Computed values

LaTaO4 in C2/c by a fit to the RPA's screening (on r2SCAN's bands) -> inverse range of the screening 1.41 Å⁻¹
NiBe3 in Fm-3m, No. 225 by DFT-r2SCAN -> net magnetic moment 0.00 μB/atom
Ba2DyTaO6 in I4/m, No. 87, neutral missing O atom, at the O-rich extreme by DFT-r2SCAN -> formation energy 6.94 eV
BiCdO2I in Cmcm, No. 63 by DFT-r2SCAN -> formation energy -1.12 eV/atom
HfGe2O6 in C2/c, No. 15 by r2SCAN, harmonic -> lowest optical phonon at Γ (negative if imaginary) by r2SCAN 57 cm⁻¹, highest phonon at Γ without the LO shift by r2SCAN 979 cm⁻¹, lowest phonon among the waves that double the cell (negative if imaginary) by r2SCAN 13 cm⁻¹, most imaginary phonon (negative, or 0 if there is none) by r2SCAN 0 cm⁻¹, top of the phonon spectrum by r2SCAN 996 cm⁻¹, mean phonon frequency by r2SCAN 404 cm⁻¹
MgTcSi62 in R3m, No. 160 by r2SCANh -> density 2.43 g/cm³, energy above competing phases 87 meV/atom
Y3Al3V2O12 in Ia-3d, No. 230 by DFT-HSE06 -> calculated least direct gap 3.23 eV, density 4.73 g/cm³, energy above competing phases -11 meV/atom
Ga2Ti5N3 in R-3m by DFT-r2SCAN -> formation energy -1.44 eV/atom
TaPt3 in Pmmn, No. 59, (001) face by DFT-r2SCAN -> work function 5.24 eV
LaWB4 in Pbam, (211) surface by DFT-r2SCAN -> surface energy 2.24 J/m2
TiPd2Zn in Fm-3m, (110) surface by DFT-r2SCAN -> work function 4.42 eV
InCrTeO6 in P-31c, No. 163 by r2SCAN+U -> formation energy -1.78 eV/atom
InGa2Se3 in P-31m, No. 162, (0001) face by r2SCAN+rVV10 -> ionization energy 5.70 eV
K2CuCrF6 in Fm-3m, No. 225 by DFT-HSE06 (remark: the magnetic order is undecided) -> net magnetic moment 0.00 μB/atom
Sc2Hf5TiN8 in P4/mmm, No. 123 by DFT (LDA) -> formation energy -2.19 eV/atom
BaRh2Se4 in P21/m, No. 11 by the study of doping limits (r2SCAN, against HSE06's band edges) -> p-type doping limit above the valence-band top -0.19 eV, n-type doping limit below the conduction-band bottom 0.68 eV
Tb6Zr6N11 in C2/m by DFT-r2SCAN -> shear modulus 131 GPa, Young's modulus 320 GPa
Ta2NSe in R-3m, No. 166, (0001) face by DFT-r2SCAN -> work function 4.91 eV
Pd2ZnAl in I4/mmm, No. 139 by DFT-r2SCAN -> bulk modulus 166 GPa
BaMgO2 in P3121, No. 152 by r2SCAN+rVV10 -> hole self-trapping energy 0.49 eV, depth of the self-trapped hole's level 1.36 eV
Ni3Sn2 in Pnma, No. 62 by DFT-r2SCAN -> net magnetic moment 0.00 μB/atom
TlInTeO6 in P-421m, No. 113 by r2SCAN+rVV10 -> formation energy -1.30 eV/atom
SrCo2F6 in Cm by DFT-r2SCAN -> volume 13.9 Å³/atom
Gd2V2O2Se3 in R-3m by DFT-r2SCAN -> formation energy -2.29 eV/atom